We ran SCAN+rVV10 on Ni2CuSb in P4/mmm and found that its volume is 12.8 Å³ per atom.

When Sc3Ag3VTe8 in R-3m is calculated with PBEsol, the magnetic moment is 0.11 μB per atom.

When HgSnBi2 in Fm-3m is calculated with PBEsol, the formation energy is 0.06 eV per atom.

When HfNbCSn in P-3m1 is calculated with PET-OMAD-S (machine-learned potential), the formation energy is -0.69 eV per atom.